According to DFT-r2SCAN, GaGeSb [R-3m] has a volume of 26.9 Å³/atom.

At the Stillinger-Weber (force field) level, HgZnSSe [R3m] shows a volume of 24.0 Å³/atom.